First-principles data

* Li4WO5 [I4, #79]: r2SCAN+U harmonic volumetric heat capacity at 298 K (r2SCAN+U) 3.45 MJ/(m³·K)